Simulation summary

In6PSb5 (space group P3m1, #156) by PET-MAD-S 1.6 (machine-learned potential) (remark: without LO-TO splitting) -> highest optical phonon frequency at Γ 295 cm-1